HSE06-D3(BJ)//r²SCAN+rVV10 run on OH-terminated α-cristobalite SiO2(101) with 4.9 OH nm⁻² as single silanols, reaction O-H* + ZrCp(NMe2)3 → O-Zr(NMe2)3* + CpH (first ligand exchange), 1.63 nm² supercell (remark: not checked against measurements; other bonds change too) finished: final-state energy with the by-product desorbed, referenced to the isolated reactants = -2.07 eV, reaction energy ΔE from non-interacting reactants to adsorbed products, desorption not included = -1.57 eV
hybrid DFT (HSE06) run on diamond cubic Si [Fd-3m], Sn on Si's site next to interstitial Cu, net spin 0 μB at charge +1 and 1 μB at charge 0 (remark: depends on the cell's size; from an extrapolated curve; such barriers missed their lab check, and real ones can be far lower) finished: classical electron-capture energy barrier from the crossing of the configuration-coordinate curves, initial charge +1 = 0.20 eV
DFT (r2SCAN) run on amorphous Ga2O3, O atom (bonded to 3 Ga; 3.95 Å from the defect) at an O vacancy with one H 3.0 Å away (charge -1; as H on metal; the missing O was bonded to 3 Ga; the metals nearest to the vacant site are Ga at 1.0 Å, Ga at 1.8 Å, Ga at 2.5 Å, Ga at 3.0 Å and Ga at 3.2 Å) (remark: such values missed their lab check; a learned potential made the glass; metals trap two of the electrons; includes a lasting rearrangement of the glass) finished: nuclear quadrupole coupling constant C_Q of ¹⁷O = 5.16 MHz, quadrupolar asymmetry parameter ηQ = 0.25
detailed balance with unit sticking on optB88-vdW//rev-vdW-DF2 run on CH3CHO(ads) on Ir(100) (remark: the same calculation in rev-vdW-DF2 missed its lab check on binding energies; some starts fell apart, so it may be short-lived) finished: log10 of the rate constant for desorption in s⁻¹ at 200 °C = 5.9, log10 of the rate constant for desorption in s⁻¹ at 300 °C = 7.9, log10 of the rate constant for desorption in s⁻¹ at 400 °C = 9.3
optB86b-vdW on r²SCAN geometries run on Ti2AlC [P63/mmc], In migration by the interstitial mechanism (remark: not checked against measurements) finished: migration barrier within the (001) plane = 0.77 eV, upper limit on the migration energy for diffusion in all three dimensions = 9.01 eV, formation energy of the highest transition state for In migration, referenced to bulk In = 1.64 eV
optB88-vdW//rev-vdW-DF2 run on (CH3)2NNH2* → N(CH3)2* + NH2* on NH-precovered Ru(0001) (9.8 NH/nm²), surface cell area 1.02 nm² (remark: the same calculation in rev-vdW-DF2 missed its lab check on clean surfaces' barriers; the layer rearranges into a higher form than its reference, and a lower one may exist; any barrier to entering the layer is left out) finished: transition-state energy referenced to the vapor-phase reactant = -0.06 eV
DFT (r2SCAN) run on m-hafnium oxide, H_i–V_O, O site surrounded by 3 Hf atoms averaging 2.08 Å away, m_tot(q = +2) = 1 μB, m_tot(q = +1) = 0 μB, q = +1 not in its ground-state configuration (remark: one charge is never the lowest (negative U); the pair isn't bound at some charges; the host also self-traps holes; such energies were too low in their lab check) finished: Eem^vert (h⁺ capture, initial q = +1) = 2.25 eV, vertical optical ionization energy, hole to the valence band, initial charge state +2 = 4.17 eV
HSE06-D3(BJ)//r²SCAN+rVV10 run on surface-fluorinated α-Al2O3(0001), 10.2 F nm⁻², ligand transfer F* + Al(CH3)3 → CH3* + AlF(CH3)2, which hands CH3 to a top Al atom (originally bonded to 2 O and 2 F; already with 2 CH3 in place of as many F), 1.37 nm² surface cell (remark: r2SCAN+rVV10 missed its lab check on barriers; a lower path may exist; other bonds change too; the barrier may be largely the molecule's release from another site; the product has a lower form; the starting surface has a lower form) finished: overall activation energy with desorption included, taken as the largest climb from any state to a later one = 4.15 eV
DFT (r2SCAN) run on NbSi2 (niobium disilicide) [P6_222], Mn_Nb finished: Mn Bader charge = 0.47 e, magnetic moment on the Mn atom = 2.64 μ_B, relaxation volume = -5.2 Å^3, shortest Mn-Si interatomic distance = 2.56 Å, shortest Mn-Nb interatomic distance = 3.24 Å
hybrid DFT (HSE06) run on single Ge vacancy in the near-interface region of Al2O3 on (001)-oriented Ge, in Ge, 7.6 Å from interface 1 (upper Ge(001) face in contact with Al2O3), site coordinated by 4 Ge (remark: one site in one model; shallow levels aren't counted; a nearby site is lower; a lower state of another sort isn't counted) finished: energetically favored charge state with EF at the VBM of germanium = -1 e, most stable charge state for a Fermi level at the Ge conduction-band edge = -3 e
r²SCAN + T-matrix and Boltzmann transport run on ZnInGaO4 (indium gallium zinc oxide) [R3m], Zr_In, ordered host, 1×10²⁰ defects per cm³ in charge state +1, excluding free-carrier scattering (remark: this method missed its lab check on dopants that give free carriers; the defect's scattering is probably a little low; the change in the bonds probably reaches beyond the atoms calculated; the real, disordered material conducts heat much less well) finished: average rate of phonon scattering by defects at 0.5 THz from bond-stiffness changes alone = 0.0032 ns⁻¹, average rate of phonon scattering by defects at 1 THz from bond-stiffness changes alone = 0.050 ns⁻¹, average rate of phonon scattering by defects at 1.5 THz from bond-stiffness changes alone = 0.29 ns⁻¹, average rate of phonon scattering by defects at 2 THz from bond-stiffness changes alone = 6.1 ns⁻¹
rev-vdW-DF2 run on Ti(CH3C(CH3)O) adsorbed on Si/Ti-terminated Ti5Si3(0001) finished: shortest titanium-titanium bond from adsorbate to surface = 2.56 Å, shortest adsorbate-to-substrate Ti–Si bond distance = 2.56 Å, shortest adsorbate-to-substrate C–Ti bond distance = 2.31 Å, shortest adsorbate-to-substrate H–Ti bond distance = 2.09 Å, shortest adsorbate-to-substrate O–Ti bond distance = 2.02 Å, d_C–C of the adsorbed species = 1.53 Å
hybrid DFT (HSE06) run on 4H-silicon carbide, Mo_Si, 4H polytype, charge -1, spin 3/2, on the quasi-cubic site of Si, about Cs symmetry, nucleus: Mo with 4 C at 2.05 to 2.09 Å, part of the defect and with the most spin (remark: transition-metal guests' couplings missed their lab check; the orbital term is left out, and may be large) finished: ⁹⁵Mo hyperfine A-tensor eigenvalue with the smallest absolute value = 28.8 MHz, ⁹⁵Mo hyperfine A-tensor eigenvalue with the middle absolute value = 50.5 MHz, largest-magnitude principal value of the ⁹⁵Mo hyperfine tensor = 51.1 MHz, core-polarisation component of the molybdenum-95 isotropic hyperfine interaction = 11.9 MHz
r²SCAN on HSE06 geometries run on beta-silicon nitride, Hf_Si–Al_Si, charge 0, spin 1/2, about Cs symmetry, nucleus: Si with 4 N at 1.69 to 1.77 Å, 3.39 Å from the atom with the most spin, mean of 2 alike finished: ∫(ρ↑ − ρ↓) dV over the atom's Voronoi cell = 0.000 electrons
LAK on r²SCAN geometries run on In-Ga-Zn oxide (amorphous, 5:1:6 metal atomic ratio), O atom (bonded to 1 In, 1 Ga and 2 Zn; to 1 Ga and 2 Zn without the defect; 3.52 Å from the defect) at interstitial H (charge -1; as H on metal; nearest metals In at 1.9 Å, In at 2.1 Å, Zn at 2.7 Å, Zn at 2.9 Å and In at 3.1 Å) (remark: such values missed their lab check; a learned potential made the glass; usually not the lowest form at this charge; the sign means little, as η is near 1) finished: nuclear quadrupole coupling constant C_Q of ¹⁷O = -1.40 MHz
PBEsol at r²SCAN's lattice run on hexagonal lanthanum oxide [P-3m1], V_O–Al_La, charge state +2, on three O sites of coordination 6, 4 and 4, C1 site symmetry finished: average distance between the defect Al atom and 4 neighboring O atoms = 1.828 Å
harmonic transition-state theory on optB88-vdW//rev-vdW-DF2 run on the reaction CH3CH(CH3)OH* → CH3C(CH3)OH* + H* on Mo(110) precovered with 2.3 acac per nm², 1.75 nm² cell, acac: acetylacetonate (remark: the same calculation in rev-vdW-DF2 missed its lab check on clean surfaces' barriers; the layer has a lower arrangement that the search missed; the barrier may be too high, as the path starts above the reactants' lowest state; may be too fast, as any rise to the separated fragments isn't counted) finished: log10 kf(200 °C) in s⁻¹ = -0.5, log10 kf(300 °C) in s⁻¹ = 1.9, log10 kf(400 °C) in s⁻¹ = 3.6, base-10 logarithm of the reaction probability per incident gas molecule at 300 °C, if not blocked by the layer = -10.3
r²SCAN+rVV10 run on (Te_Se–V_Se) pair, both in one Se plane, in free-standing trigonal-prismatic (2H) monolayer WSe2 (remark: a lower bound, as the guest's own compounds aren't counted; not checked against measurements) finished: E_form (neutral, W-rich, solid Te reservoir) = 2.12 eV, E_form (neutral, Se-rich, solid Te reservoir) = 3.74 eV
DD-r²SCAN run on GaAs (gallium arsenide), H_i–Zn_Ga, charge-state-specific ground-state geometry finished: V_rel (q = 0) = 9.7 Å^3, formation energy sensitivity to equibiaxial tensile strain in the (001) plane for the defect with charge 0, ∂E_form/∂ε = -52 meV/%, strain derivative of the defect formation energy for uniaxial stress along [110] (tensile strain positive), charge state 0, minimum over defect orientations = -32 meV/%, highest slope of formation energy vs. tensile strain among defect orientations, uniaxial stress along [110], charge 0 = -19 meV/%
PBEsol ΔSCF on r²SCAN+rVV10 geometries run on clean monoclinic ZrO2(-111) surface, surface O atom (bonded to H and 2 Zr; 0.1 Å above the adsorbate-free surface's top heavy atom) beside reacted EtCOOH (split into C3H5O2 (on Zr) and H (on O)), coverage = 0.75/nm2 (remark: its lab check passed, but had no case like this; other products may be lower) finished: BE(O 1s) relative to E_vac of the surface prior to adsorption (single-line experimental calibration) = 536.90 eV, O 1s relative binding energy (substrate line set to zero) = 1.56 eV
LAK on r²SCAN geometries run on In-Ga-Zn oxide (amorphous, 4:1:1 metal atomic ratio), O atom (bonded to 1 In, 1 Ga and 2 Zn at 1.83 to 2.37 Å), pristine structure from quench run 5 (remark: such values missed their lab check; a learned potential made the glass) finished: nuclear quadrupole coupling constant C_Q of ¹⁷O = 3.35 MHz
DFT (LDA) run on wurtzite AlN with Ca on 16.7% of the cation sites and Ti on 16.7% of the cation sites, (0001) film at -1% biaxial strain, one quasi-random Al32Ca8Ti8N48 cell, uniform polarization reversal through the layered hexagonal structure (remark: not checked against measurements) finished: ferroelectric switching barrier = 355.6 meV per formula unit, ΔE(reversed − initial), same dopant site occupancy = -5.8 meV per formula unit, Psp (half the switching charge along c) = 124.7 μC/cm²
PBEsol on HSE06 geometries run on GaN with SiO2 films on its polar faces, Ga dangling bond (backed by three N) with Ge in place of the Ga (charge +1; spin moment 1 μB; 0.7 Å into the GaN from the interface at the Ga face (0001) of GaN; nearest its centre are Ge at 0.0 Å, N at 1.9 Å and N at 1.9 Å) in a stack (remark: atoms' shifts narrowly missed their lab check; one small model of the interface) finished: change in N 1s binding energy on introducing the defect (initial-state model, single atom, lower in value of 2 kinds of site 1.9 Å from the defect centre) = 1.00 eV, defect-induced N 1s core-level binding energy shift (initial-state approximation, mean of 2 atoms at 1.9 Å from the defect centre, higher-valued of 2 groups there) = 1.10 eV, change in Ga 2p binding energy on introducing the defect (initial-state model, single atom, lower in value of 2 kinds of site 3.1 Å from the defect centre) = 0.55 eV, defect-induced Ga 2p core-level binding energy shift (initial-state approximation, single atom at 3.1 Å from the defect centre, higher-valued of 2 groups there) = 0.62 eV, average initial-state Ga 2p BE shift due to the defect for the 5 atoms in the lower-valued of 2 groups 3.2 Å from its center = 0.58 eV, defect-induced Ga 2p core-level binding energy shift (initial-state approximation, single atom at 3.2 Å from the defect centre, higher-valued of 2 groups there) = 0.65 eV
HSE06 on r²SCAN geometries run on In-Ga-Zn oxide (amorphous, 1:2:1 metal atomic ratio), O atom (bonded to 3 Ga; to 3 Ga and 1 Zn without the defect; 3.85 Å from the defect) at an O vacancy with one H 3.3 Å away (charge -1; as H on metal; the missing O was bonded to 2 Ga and 1 Zn; the metals nearest to the vacant site are In at 1.5 Å, Ga at 1.8 Å, Zn at 2.1 Å, In at 3.2 Å and Ga at 3.3 Å) (remark: such values missed their lab check; a learned potential made the glass; metals trap two of the electrons, and in HSE06 such forms are almost never as stable as charge +1) finished: nuclear quadrupole coupling constant C_Q of ¹⁷O = 4.06 MHz